* Tl3UCl6 [P21/c]: r2SCAN+U hull distance 31 meV atom⁻¹, ρ_calc 5.29 g/cm3
* Ni6Yb3Si2 [No. 229]: r2SCAN mean Bader charge on ytterbium atoms 1.27 e, mean Bader charge on nickel atoms -0.52 e, mean Bader charge on silicon atoms -0.29 e
* CoLa2P [No. 38]: r2SCAN V/N 24.2 Å³ per atom
* Ga2PdSr2 [No. 12]: r2SCAN CIELAB lightness 82, CIELAB a* 1, b* (CIELAB color) 8, CIELAB chroma 8
* In3MgCa4 [No. 166]: r2SCAN spectral position of the reflectivity minimum 610 nm, dip reflectance 52 %
* Li2AgVCl6 [R3]: r2SCAN+U Curie temperature 2.3 K, T_MF 3.3 K, Curie–Weiss temperature 3.3 K, bandwidth of the spin-wave dispersion 2.2 meV, spin-wave stiffness 4.4 meV Å², exchange stiffness 0.02 pJ/m
* Ni2CaSb2 [No. 129]: r2SCAN unscreened Drude plasma energy 4.25 eV, unscreened plasma energy (minimum over polarisation directions) 3.26 eV, energy of the lowest plasmon mode 14.91 eV, −Re(ε)/Im(ε) at a wavelength of 633 nm 0.20, total solar absorptance of an opaque surface 44 %, VLT (10 nm film) 45 %
* Sr3Fe2TeO9 [P-3m1]: r2SCAN+U m_e* 2.80 mₑ
* Cu2BiGdO2S2 [No. 99]: r2SCAN m*_DOS (electrons) 0.33 mₑ, conduction-band effective DOS at 300 K 4.7e+18 cm⁻³, energy of the next same-spin conduction band above the lowest conduction band 1.05 eV, valence-band hole effective mass 3.0 mₑ, hole density-of-states effective mass 9.3 mₑ, effective density of states for holes at T = 300 K 7.1e+20 cm⁻³
* FeEuP2O7 [No. 2]: r2SCAN+U shifted to the HSE06 gap theoretical absorption onset energy minus bandgap 0.01 eV, absorption threshold for vertical transitions at α = 10 μm⁻¹ 2.32 eV, coefficient of direct absorption for 589 nm light 0.00 per μm, ideal solar conversion efficiency of a 0.5 micron thick PV cell without phonon-assisted absorption 15.2 %
* Al7Au3Nd [No. 167]: r2SCAN modulus of rigidity (G) 71.5 GPa, Young modulus 176 GPa, transverse contraction ratio 0.23, ρ_calc 7.66 g/cm3, modulus of hydrostatic compression 110 GPa, universal anisotropy 0.23
* Rb2UF6 (rubidium hexafluorouranate(IV)) [No. 71]: r2SCAN+U shifted to the HSE06 gap absorption threshold for vertical transitions at α = 1 μm⁻¹ 4.71 eV, theoretical absorption onset energy minus bandgap 1.19 eV, absorption threshold for vertical transitions at α = 10 μm⁻¹ 7.11 eV, coefficient of direct absorption for 589 nm light 0.00 per μm, ideal solar conversion efficiency of a 0.5 micron thick PV cell without phonon-assisted absorption 0.0 %